Computed values

| formula | symmetry | case | functional | shortest In–In distance [Å] |
|---|---|---|---|---|
| triclinic InZn11Ru2 | P1 | close dopant pair | r2SCAN | 2.896 |
| tetragonal Ga2Y8InMg5 | I4mm | distant dopant pair | r2SCAN | 6.470 |
| Ga3Al19In2Sb24 | P3 | far pair | HSE06 | 8.482 |
| triclinic InSn3Ge11C3 | P1 | middle dopant–dopant configuration | r2SCAN | 3.374 |
| InSn5Ge6Si4 | P1 | close pair | r2SCAN | 2.812 |
| orthorhombic InNi3RuSi7 | Cmc21 | distant dopant pair | PBEsol | 4.720 |